Within BEEF-vdW, the (110) surface of Ba2Mg3Pt2 (C2/m) (8.0 Å film) is found to have a theoretical band gap of 0.00 eV.

Within r²SCAN+SOC, the (010) surface of TaWMo2 (Immm) (6.7 Å film) is found to have a theoretical band gap of 0.00 eV.

Within HSE06, NbPtAg4 (P2/m) is found to have a theoretical band gap of 0.00 eV.

Within HSE06+D3(BJ), Hf4PtS10 (C2/m) is found to have a theoretical band gap of 1.94 eV.

A (11-20) thin film of Pt7Ni2 (film thickness ~7 Å, {211}-oriented with respect to the parent cubic axes, Pd in place of the outermost Pt) was studied in HSEsol, where its theoretical band gap equals 0.00 eV.

Within HISS, the (010) surface of Cd4HgSeTe4 (Cm) (6.8 Å film) is found to have a theoretical band gap of 2.34 eV.

Within HSE06, the (10-10) face of RhCo (P-3m1) (4.5 Å thick layer) is found to have a theoretical band gap of 0.00 eV.

As measured, bulk ScSi (Cmcm) has a band gap of 0 eV (metallic, no gap). Within TASK, the (001) face of ScSi (Pnma) (5.3 Å thick layer) is found to have a theoretical band gap of 0.00 eV.

Within HSE06, the (11-20) surface of In4P3As (P3m1) (6.3 Å film) is found to have a theoretical band gap of 1.84 eV.

Within vdW-DF3-opt2, Mg2Hg2SeTe3 (Pm) is found to have a theoretical band gap of 0.51 eV.

Ba3CaTe2Se2 (Cmmm) was studied in M06, where its theoretical band gap equals 3.08 eV.

Within N12, the (100) surface of CaAuBi2 (I4/mmm) (11.7 Å film) is found to have a theoretical band gap of 0.00 eV.

A sheet of GeSSe (Pmm2) (3 layers) was studied in HISS, where its theoretical band gap equals 1.04 eV.

The (110) surface of ScCr2Te4 (C2/m) (11.3 Å film) was studied in HSE06, where its theoretical band gap equals 0.00 eV.

The (11-20) face of HfPdNiAl (P-6m2) (6.2 Å thick layer) was studied in HISS, where its theoretical band gap equals 0.00 eV.

The (100) surface of SrNi2Ga2 (P4/nmm) (8.4 Å film) was studied in HSE06, where its theoretical band gap equals 0.00 eV.

Within HSE06, a (100) thin film of TaNb2W2Mo (approximately 10 Å thick, indexed in the ordered unit cell, with Al on the outermost Mo sites) is found to have a theoretical band gap of 0.00 eV.

Within HSE12s, Rh4Cu (R-3m) is found to have a theoretical band gap of 0.00 eV.

Mn6Co5Ni (Immm) was studied in HSE06, where its theoretical band gap equals 0.00 eV.

InGaTe3 (P2_1/c) was studied in PBEsol, where its theoretical band gap equals 0.50 eV.

Sc4AsS3 (Cmmm) was studied in r²SCAN, where its theoretical band gap equals 0.00 eV.

Within HISS, CoPtCu2 (P4mm) is found to have a theoretical band gap of 0.00 eV.

The (11-20) face of Mg2Zn3Se4Te (R3m) (4.1 Å thick layer) was studied in HSE06, where its theoretical band gap equals 3.42 eV.

In2SeS4 (C2/m) was studied in HSE06+D3(BJ), where its theoretical band gap equals 1.80 eV.

Within N12-SX, a two-dimensional (2D) nanosheet of SrS2O6 (R3) (layer count 4) (remark: doubtful: the cells may differ in a second way, such as a distortion that only some of them made, so their differences needn't come from the stated change) is found to have a theoretical band gap of 7.45 eV.

Within vdW-DF3-opt1, the (0001) surface of Y4Zr3O12 (R-3) (8.8 Å film) is found to have a theoretical band gap of 4.50 eV.

The (100) face of stannite-type Cu2HgSiTe4 (15.2 Å thick layer) was studied in LDA (remark: doubtful: the gap is so narrow that the bands may be crossed or inverted), where its theoretical band gap equals 0.04 eV.

The (11-20) face of MgPbS2 (R-3m) (5.8 Å thick layer) was studied in r²SCAN, where its theoretical band gap equals 0.66 eV.

BaPtGaSnGe (Aem2) was studied in PBEsol, where its theoretical band gap equals 0.00 eV.

Within r²SCAN+SOC, Hf3Pd2Al3 (P-62m) is found to have a theoretical band gap of 0.00 eV.

Within CAM-B3LYP, SnHg3Se4 (I-42m) is found to have a theoretical band gap of 3.06 eV.

The (110) face of InAsO4 (I4_1/amd) (9.7 Å thick layer) was studied in LDA, where its theoretical band gap equals 1.90 eV.